We ran r²SCAN+rVV10//rev-vdW-DF2 on the reaction Si2Cl6* → 2 SiCl3* on Ni-terminated δ-Ni2Si(100) (axes b < a < c) (remark: the same calculation in rev-vdW-DF2 missed its lab check; only an estimate, as no saddle converged) and found that its activation energy from the adsorbed reactant is 0.42 eV and its transition-state level on the energy profile, with the gas-phase reactant as zero is -0.92 eV. We ran optB88-vdW//rev-vdW-DF2 on the reaction TiCpCl* → TiCl* + (Cp)* on Si-terminated C54-TiSi2(111) (remark: the same calculation in rev-vdW-DF2 missed its lab check; the saddle is mainly another motion than the bond's breaking) and found that its activation energy from the adsorbed reactant is 1.26 eV.